Calculated properties

Crystal & Symmetry & Case & Functional & Remark & Result \\
\hline
Co3Cu & P-6m2 & - & r2SCAN & - & lattice constant a 2.476 Å; unit-cell parameter c 16.47 Å \\
ordered Hf$_{0.5}$Ti$_{0.5}$Se$_2$ & Imma, No. 74 & - & r2SCAN & - & lattice constant a 7.335 Å; b-axis lattice constant 7.570 Å; unit-cell parameter c 10.52 Å; crystallographic density D$_x$ 6.166 g/cm3; average nearest-neighbor distance 2.594 Å; smallest interatomic separation 2.578 Å \\
MgMn2Cl6 & C2/m & - & r²SCAN+rVV10 & not the ground state & lattice constant a 15.71 Å; b-axis lattice constant 3.653 Å; unit-cell parameter c 7.191 Å; crystallographic density D$_x$ 2.853 g/cm3; average nearest-neighbor distance 2.515 Å; interaxial angle β in the conventional cell 101.9 deg \\
LaFeSi$_2$ & P2$_1$/m, No. 11 & - & r2SCAN & - & lattice constant a 4.398 Å; b-axis lattice constant 4.090 Å; unit-cell parameter c 8.188 Å; crystallographic density D$_x$ 5.840 g/cm3; average nearest-neighbor distance 2.488 Å; average bond length from Si to its 3 closest atoms 2.409 Å \\
FrRbO$_4$ & C2/m, No. 12 & F$_{O}$ (site 1 of 2), 1/16 substitution & r2SCAN & - & lattice constant a 8.109 Å; b-axis lattice constant 4.298 Å; unit-cell parameter c 8.503 Å; d$_{avg}$ (doped site to nearest atom) 1.490 Å; atomic volume change ΔΩ/Ω$_0$ 1.125 % \\
Cu2HgSnSe3Te & Cm & - & r2SCAN & - & lattice constant a 8.448 Å; b-axis lattice constant 8.429 Å; unit-cell parameter c 7.187 Å; crystallographic density D$_x$ 6.461 g/cm3; average nearest-neighbor distance 2.497 Å; average bond length from Hg to its 4 closest atoms 2.732 Å \\
Li$_2$Sn$_2$Se$_3$ & P$\bar{1}$, No. 2 & Na$_{Li}$, 1/10 substitution & PBEsol & - & lattice constant a 4.279 Å; b-axis lattice constant 6.671 Å; unit-cell parameter c 7.011 Å; average distance from the dopant site to its 6 nearest neighbors 2.819 Å; atomic volume change ΔΩ/Ω$_0$ 2.986 % \\
Zr$_3$Zn$_2$O & P4$_1$32, No. 213 & - & r2SCAN & - & lattice constant a 7.289 Å; crystallographic density D$_x$ 7.212 g/cm3; average nearest-neighbor distance 2.413 Å; smallest interatomic separation 2.275 Å \\
Zn$_3$Ta$_2$O$_8$ & C2/c, No. 15 & Sn$_{Ta}$, 1/4 substitution & r2SCAN & - & lattice constant a 8.882 Å; b-axis lattice constant 8.435 Å; unit-cell parameter c 9.557 Å; average distance from the dopant site to its 6 nearest neighbors 2.057 Å; atomic volume change ΔΩ/Ω$_0$ 0.541 % \\
Ga$_2$AlNP$_2$ & Cm, No. 8 & Zn$_{Ga}$ (site 1 of 4), 1/12 substitution & r2SCAN & - & lattice constant a 12.32 Å; b-axis lattice constant 3.586 Å; unit-cell parameter c 10.32 Å; average distance from the dopant site to its 4 nearest neighbors 2.323 Å; atomic volume change ΔΩ/Ω$_0$ -0.332 % \\
NbW$_3$Mo$_2$C$_3$ & P3m1, No. 156 & vanadium substituting for Nb, 1/4 substitution & r2SCAN & - & lattice constant a 3.059 Å; unit-cell parameter c 14.00 Å; average distance from the dopant site to its 3 nearest neighbors 2.053 Å; atomic volume change ΔΩ/Ω$_0$ -0.972 % \\
CuSnSb & F$\bar{4}$3m, No. 216 & Cd$_{Cu}$, 1/8 substitution & r2SCAN & - & lattice constant a 6.596 Å; average distance from the dopant site to its 8 nearest neighbors 3.024 Å; atomic volume change ΔΩ/Ω$_0$ 3.803 % \\
Cd$_5$ZnS$_3$Se$_3$ & Pm, No. 6 & - & r2SCAN & - & lattice constant a 7.269 Å; b-axis lattice constant 4.168 Å; unit-cell parameter c 10.29 Å \\
SrMgAg & Fmmm, No. 69 & - & r2SCAN & - & lattice constant a 6.490 Å; b-axis lattice constant 6.486 Å; unit-cell parameter c 16.22 Å; crystallographic density D$_x$ 4.277 g/cm3; average nearest-neighbor distance 3.064 Å; average bond length from Sr to its 9 closest atoms 3.511 Å \\
Sr$_2$RhPd$_3$In$_4$ & C222, No. 21 & - & r2SCAN & - & lattice constant a 6.477 Å; b-axis lattice constant 6.501 Å; unit-cell parameter c 10.97 Å \\
FrRbSb$_3$ & Fmmm, No. 69 & - & r2SCAN & - & lattice constant a 9.582 Å; b-axis lattice constant 11.28 Å; unit-cell parameter c 17.85 Å \\
In2Ga2Al3Sb7 & Imm2 & Cd substituting for Al (site 1 of 2), 1 in 6 & r2SCAN & - & lattice constant a 4.442 Å; b-axis lattice constant 31.28 Å; unit-cell parameter c 6.265 Å; average distance from the dopant site to its 4 nearest neighbors 2.786 Å; atomic volume change ΔΩ/Ω$_0$ 0.988 % \\
CrAlSe$_3$ & Cmc2$_1$, No. 36 & - & r²SCAN+rVV10 & - & lattice constant a 3.772 Å; b-axis lattice constant 19.37 Å; unit-cell parameter c 6.139 Å \\
LiPbBr$_3$ & P2$_1$/m, No. 11 & Zn$_{Li}$, 1/6 substitution & r2SCAN & - & lattice constant a 6.821 Å; b-axis lattice constant 4.496 Å; unit-cell parameter c 10.70 Å; average distance from the dopant site to its 4 nearest neighbors 2.436 Å; atomic volume change ΔΩ/Ω$_0$ 0.068 % \\
Sn$_3$Si$_5$C$_6$Ge$_2$ & P1, No. 1 & Sb$_{Si}$ (site 5 of 5), 1/10 substitution & r2SCAN & doubtful: the cells may differ in a second way, such as a distortion that only some of them made, so their differences needn't come from the stated change & lattice constant a 3.352 Å; b-axis lattice constant 6.541 Å; unit-cell parameter c 11.84 Å; average distance from the dopant site to its 4 nearest neighbors 2.445 Å; atomic volume change ΔΩ/Ω$_0$ 5.355 % \\
SnGe & P-4m2 & - & r2SCAN & - & lattice constant a 4.330 Å; unit-cell parameter c 12.32 Å \\
nickel(IV) oxide & - & N$_{O}$ in a sheet, 1/24 substitution & r2SCAN & - & lattice constant a 2.781 Å; geometric thickness (center to center of the outermost atoms) 1.896 Å; average distance from the dopant site to its 3 nearest neighbors 1.814 Å; change in the in-plane area per atom 0.513 % \\
ScPt$_2$Ag & I4/mmm, No. 139 & Cu$_{Ag}$, 1/8 substitution & r2SCAN & - & lattice constant a 4.107 Å; unit-cell parameter c 7.742 Å; average distance from the dopant site to its 12 nearest neighbors 2.802 Å; atomic volume change ΔΩ/Ω$_0$ -0.882 % \\
NiCr$_2$TiO$_6$ & R3, No. 146 & Nb$_{Ti}$, 1/4 substitution & r2SCAN & - & lattice constant a 5.011 Å; unit-cell parameter c 13.72 Å; average distance from the dopant site to its 6 nearest neighbors 2.018 Å; atomic volume change ΔΩ/Ω$_0$ 1.296 % \\